Computed values

* SnGe9 (I-4): DFT-r2SCAN net magnetic moment μ 0.0 μB per atom
* Cu7Mo3O15(ClO4)(OH) (P1): DFT-HSE06 (remark: the magnetic order is undecided) net magnetic moment μ 0.0 μB per atom
* NiZn<sub>10</sub>Si<sub>9</sub>P<sub>20</sub> (I-4): DFT-r2SCAN net magnetic moment μ 0.1 μB per atom
* Ba<sub>39</sub>TcBi<sub>16</sub>O<sub>16</sub> (I4/mmm): r²SCAN+rVV10 net magnetic moment μ 0.0 μB per atom
* K<sub>2</sub>Mo<sub>6</sub>Se<sub>3</sub>S<sub>3</sub> (P-6): r²SCAN+rVV10 net magnetic moment μ 0.0 μB per atom
* ScPt<sub>5</sub>Bi<sub>2</sub> (I4/mmm): DFT-r2SCAN net magnetic moment μ 0.0 μB per atom
* Na3LiDy4Cu24O32 (Im-3): r²SCAN+U (remark: 4f moments left out) net magnetic moment μ 0.0 μB per atom
* CoFe4Te4 (I4): DFT-r2SCAN (remark: the magnetic order is undecided) net magnetic moment μ 0.0 μB per atom
* LaZnAsTe (P3m1): r²SCAN+rVV10 net magnetic moment μ 0.0 μB per atom
* CdGaPS (R3m): r²SCAN+rVV10 net magnetic moment μ 0.0 μB per atom
* Zn15GeTe16 (I-43m): r²SCAN+rVV10 net magnetic moment μ 0.0 μB per atom
* Re<sub>2</sub>O<sub>7</sub> (Cmc2<sub>1</sub>): DFT-r2SCAN net magnetic moment μ 0.0 μB per atom